an O vacancy with added F near the interface of amorphous Al2O3 on amorphous InGaZnO4, 6.4 Å into the amorphous InGaZnO4 from interface 1 by HISS (remark: one site in one model; not checked against measurements) -> binding energy (positive if bound) relative to a free F atom (charge +1 before and after) 5.42 eV, binding energy (positive if bound) relative to a free F atom (Fermi level at the CBM of amorphous InGaZnO4) 4.74 eV
oxygen vacancy with incorporated fluorine near the interface between amorphous HfO$_{2}$ and the amorphous In$_{3}$GaZn$_{2}$O$_{8}$ beneath it, 0.0 Å into the amorphous HfO2 from interface 2 by HISS (remark: one site in one model; includes a wider rearrangement of the stack; a lower structure may be missing; not checked against measurements) -> binding energy (positive if bound) relative to a free F atom (Fermi level at the VBM of amorphous In3GaZn2O8) 2.36 eV, binding energy (positive if bound) relative to a free F atom (Fermi level at mid-gap of amorphous In3GaZn2O8) 3.96 eV, binding energy (positive if bound) relative to a free F atom (Fermi level at the CBM of amorphous In3GaZn2O8) 5.55 eV
extra F atom at the dangling bond of a Si atom bound to three C atoms in the vicinity of the Al$_{2}$O$_{3}$/4H-SiC(0001) interface, 0.9 Å into the 4H-SiC from interface 1, the Si face, (0001), of 4H-SiC against Al2O3 by HISS (remark: one site in one model; the site was built around H, so may be tight; a lower structure may be missing; not checked against measurements) -> binding energy (positive if bound) relative to a free F atom (charge 0 before and after) 6.32 eV, binding energy (positive if bound) relative to a free F atom (Fermi level at the VBM of 4H-SiC) 4.35 eV, binding energy (positive if bound) relative to a free F atom (Fermi level at mid-gap of 4H-SiC) 6.19 eV, binding energy (positive if bound) relative to a free F atom (Fermi level at the CBM of 4H-SiC) 5.65 eV
Al substituting for Ga together with added F near the amorphous SiO$_{2}$/amorphous InGaZnO$_{4}$ interface (structural model 2), 4.1 Å into the amorphous InGaZnO4 from interface 1 by HSE06 (remark: one site in one model; includes a wider rearrangement of the stack; not checked against measurements) -> binding energy (positive if bound) relative to a free F atom (Fermi level at the VBM of amorphous InGaZnO4) 3.24 eV, binding energy (positive if bound) relative to a free F atom (Fermi level at mid-gap of amorphous InGaZnO4) 2.18 eV, binding energy (positive if bound) relative to a free F atom (Fermi level at the CBM of amorphous InGaZnO4) 3.49 eV
oxygen vacancy with incorporated fluorine near the interface between amorphous Al$_{2}$O$_{3}$ and the amorphous In$_{3}$GaZn$_{2}$O$_{8}$ beneath it, 6.7 Å into the amorphous In3GaZn2O8 from interface 2 by HISS (remark: one site in one model; the defect moves or rebonds away from this site; a lower structure may be missing; not checked against measurements) -> binding energy (positive if bound) relative to a free F atom (Fermi level at the VBM of amorphous In3GaZn2O8) 0.54 eV, binding energy (positive if bound) relative to a free F atom (Fermi level at mid-gap of amorphous In3GaZn2O8) 2.13 eV, binding energy (positive if bound) relative to a free F atom (Fermi level at the CBM of amorphous In3GaZn2O8) 3.72 eV
Ga dangling bond (backed by three As) with added F near the interface of Al2O3 on In0.5Ga0.5As(110), 1.1 Å into the In0.5Ga0.5As from interface 1, the upper (110) face of In0.5Ga0.5As against Al2O3 by HSE06 (remark: one site in one model; the site was built around H, so may be tight; a lower structure may be missing; the passivant also bonds to other atoms; not checked against measurements) -> binding energy (positive if bound) relative to a free F atom (charge 0 before and after) 5.82 eV, binding energy (positive if bound) relative to a free F atom (Fermi level at the VBM of In0.5Ga0.5As) 4.80 eV, binding energy (positive if bound) relative to a free F atom (Fermi level at mid-gap of In0.5Ga0.5As) 5.06 eV, binding energy (positive if bound) relative to a free F atom (Fermi level at the CBM of In0.5Ga0.5As) 5.32 eV
a Si dangling bond (backed by three O) with added F near the interface of SiO2 on Si(001) (model 4), 3.8 Å into the amorphous SiO2 from interface 1 by HISS (remark: one site in one model; the site was built around H, so may be tight; a lower structure may be missing; not checked against measurements) -> binding energy (positive if bound) relative to a free F atom (charge 0 before and after) 7.07 eV, binding energy (positive if bound) relative to a free F atom (Fermi level at the VBM of Si) 5.63 eV, binding energy (positive if bound) relative to a free F atom (Fermi level at mid-gap of Si) 6.33 eV, binding energy (positive if bound) relative to a free F atom (Fermi level at the CBM of Si) 7.04 eV
Si dangling bond (backed by two N and one O) with added F near the interface of Si4O5N2 on Si(001), 1.9 Å into the amorphous Si4O5N2 from interface 1 by HISS (remark: one site in one model; the site was built around H, so may be tight; a lower structure may be missing; not checked against measurements) -> binding energy (positive if bound) relative to a free F atom (charge 0 before and after) 6.84 eV, binding energy (positive if bound) relative to a free F atom (Fermi level at the VBM of Si) 5.55 eV, binding energy (positive if bound) relative to a free F atom (Fermi level at mid-gap of Si) 6.26 eV, binding energy (positive if bound) relative to a free F atom (Fermi level at the CBM of Si) 6.84 eV
a Si dangling bond (backed by two Si and one O) with added F near the interface of Al2O3 on Si(001), 0.6 Å into the Si from interface 1, the upper (001) face of Si against Al2O3 by HISS (remark: one site in one model; the site was built around H, so may be tight; a lower structure may be missing; not checked against measurements) -> binding energy (positive if bound) relative to a free F atom (charge 0 before and after) 5.89 eV, binding energy (positive if bound) relative to a free F atom (Fermi level at the VBM of Si) 5.23 eV, binding energy (positive if bound) relative to a free F atom (Fermi level at mid-gap of Si) 5.89 eV, binding energy (positive if bound) relative to a free F atom (Fermi level at the CBM of Si) 5.77 eV
an O vacancy with added F near the interface of amorphous Al2O3 on β-Ga2O3(-201), 1.1 Å into the β-Ga2O3 from interface 1 by r2SCAN (remark: one site in one model; not checked against measurements) -> binding energy (positive if bound) relative to a free F atom (charge +1 before and after) 6.33 eV, binding energy (positive if bound) relative to a free F atom (Fermi level at the VBM of β-Ga2O3) 4.59 eV, binding energy (positive if bound) relative to a free F atom (Fermi level at mid-gap of β-Ga2O3) 5.96 eV, binding energy (positive if bound) relative to a free F atom (Fermi level at the CBM of β-Ga2O3) 4.45 eV
an N vacancy with added F near the interface of SiO2 on the polar faces of GaN, 1.3 Å into the GaN from interface 1, the Ga face, (0001), of GaN against SiO2 by r2SCAN (remark: one site in one model; the defect moves or rebonds away from this site; includes a wider rearrangement of the stack; its rebonding leaves an atom further out short of a bond; its depth differs with its charge; not checked against measurements) -> binding energy (positive if bound) relative to a free F atom (charge +2 before and after) 4.66 eV, binding energy (positive if bound) relative to a free F atom (Fermi level at the VBM of GaN) 3.20 eV, binding energy (positive if bound) relative to a free F atom (Fermi level at mid-gap of GaN) 4.38 eV
oxygen vacancy with incorporated fluorine near the interface between amorphous HfO$_{2}$ and the amorphous InGaZn$_{4}$O$_{7}$ beneath it, 0.9 Å into the amorphous InGaZn4O7 from interface 2 by HISS (remark: one site in one model; a nearby site is lower; a lower state of another sort isn't counted; a lower structure may be missing; not checked against measurements) -> binding energy (positive if bound) relative to a free F atom (Fermi level at the VBM of amorphous InGaZn4O7) 3.90 eV, binding energy (positive if bound) relative to a free F atom (Fermi level at mid-gap of amorphous InGaZn4O7) 5.60 eV